Computed values

## YCu [Pm3̄m], element: H
r²SCAN results
mean binding energy of the H atoms taken up on filling: 0.53 eV

## HfMn [Pm3̄m], element: H
r²SCAN results
mean binding energy of the H atoms taken up on filling: 0.69 eV

## Gd₂MgPb₂ [P4/mbm], element: H
r²SCAN results
mean binding energy of the H atoms taken up on filling: 0.36 eV

## LuCuIn [P6̄2m], element: H
r²SCAN results
mean binding energy of the H atoms taken up on filling: 0.62 eV

## Ca₃PdIn₃Ga₂ [P6̄2m], element: H
r²SCAN results
mean binding energy of the H atoms taken up on filling: 0.38 eV

## UPtIn [P6̄2m], element: H
r²SCAN results
mean binding energy of the H atoms taken up on filling: 0.18 eV

## C16 Zr₂Rh, element: H
r²SCAN results
mean binding energy of the H atoms taken up on filling: 0.74 eV

## UIrZn [P6̄2m], element: H
r²SCAN results
mean binding energy of the H atoms taken up on filling: 0.09 eV